Computed values

Q: What does r2SCAN+rVV10 give for HfI4 adsorbed on a full inhibitor layer of aniline (bound by aniline → C6H6N* + ½ H2; 2.7 per nm²) on clean W(110) surface (1.48 nm² cell)?
A: The d_min(Hf_molecule–N_inhibitor) is 2.07 angstrom, the z-position of the precursor Hf relative to the top heavy atom of the undisturbed layer is 0.2 angstrom and the net QTAIM (Bader) charge of the adsorbed species is -0.18 e.